DFT results

| Compound | Symmetry | System | Theory | Atomic spin population (Voronoi partitioning) [electrons] | Atomic s spin population ρs (PAW sphere) [electrons] | p-projected spin magnetization within the atom's PAW sphere [electrons] | Nd↑ − Nd↓ in the atom's PAW sphere [electrons] |
|---|---|---|---|---|---|---|---|
| diamond cubic Si | Fd-3m | B on Si's site next to interstitial Mn, charge +1, spin 5/2, about C3v symmetry, nucleus: Si with 4 Si at 2.35 to 2.47 Å and 1 Mn at 2.48 Å, 2.48 Å from the atom with the most spin, mean of 3 alike | DFT-HSE06 | 0.069 | -0.001 | 0.019 | 0.005 |